Simulation summary

DFT-LDA gives HfZrGe₂O₈ (space group Amm2) a CBM effective mass of 0.26 m0.
PET-OMAD-S (machine-learned potential) predicts that SnCd₄S₄Se (space group I4̄m2) has an E_form of -0.50 eV per atom.
GGA-PBE gives Li₂CuClBr₂ (space group P3m1) a volumetric mass density of 3.781 g/cc, a lattice constant a of 3.864 Å, a lattice constant c of 9.261 Å and a mean distance d_avg of the 6 nearest atoms from the Li site of 2.744 Å.
PET-OMat-S (machine-learned potential) gives Co2NiGaN (space group P4/mmm) an isotropic shear modulus μ (Hill approximation) of 66.60 GPa, an isotropic Young's modulus in the Voigt–Reuss–Hill (VRH) scheme of 179.4 GPa, a c11 of 345.7 GPa, a c12 of 113.6 GPa, a c13 of 128.0 GPa and a c33 of 329.4 GPa.
LAK gives CrWN2 (space group Imm2) a D(E) averaged from about 0.2 eV below to about 0.2 eV above E_F of 0.372 states/eV per atom, a ⟨v_F⟩ of 2.434 10⁵ m/s, a spin polarisation in the vicinity of the Fermi level of 88.36 % and a largest on-site spin moment of 2.497 Bohr magnetons.
HSE06@PBE predicts that yttrium fluoride (YF₃) (space group Pnma) (+1.5% biaxial strain in the (001) plane) has a calculated electronic band gap of 9.95 eV.
GGA-PBE predicts that WMoN₂ (space group Imm2) has a longest N–X distance (X = first-shell neighbor) of 2.246 Å.
PET-OMAD-S (machine-learned potential) gives WMoO₆ (space group Cmmm) a lowest optical-branch frequency at the BZ center (negative for an imaginary mode) of -280.7 1/cm.